Fe4B3 in C2/c | GGA-PBEsol | formation energy: -0.39 eV per atom